{"compound": "In substituting for one Al atom at a depth of 1.1 Å in Al-terminated Al3Ta(110)", "method": "r²SCAN+rVV10 on rescaled rev-vdW-DF2 geometries", "remark": "the same calculation in rev-vdW-DF2 missed its lab check on pure metals", "substitution energy of In for Al (In referenced to gas-phase InH3 minus 3/2 H2, Al to solid Al) [eV]": -1.27, "impurity segregation energy, E(this site) − E(same site type 4.0 Å deep) [eV]": -0.47}